Computed values

At the level of a mean-field microkinetic model on optB88-vdW//rev-vdW-DF2 (worse than guessing on published processes), thermal ALD of TiSi2 on Si/Ti-terminated C54-TiSi2(131) (axes a < b < c) from Ti(N(CH3)2)4, then SiH4, then H2 (doses: 10 Pa for 2 s then 100 Pa for 10 s then 100 Pa for 10 s, with 5 s purges) (remark: this model missed its lab check; the model has no sink for the precursor's carbon, so any that stays limits growth; saturation is unsure, as dense layers rebuild the surface; no growth of TiSi2, with solid Si3N4 favoured; that may be false, as this functional puts deposition too far uphill) shows a net Si growth per cycle (200 °C) of 0.00 atoms/nm² and a net Ti growth per cycle (200 °C) of 0.00 atoms/nm².